Calculated properties

Task: estimate the r2SCAN+rVV10 result for Cs5FeO4 in Cmc2_1, #36 (remark: the magnetic order is undecided).
Answer: net spin moment 0.00 μB/atom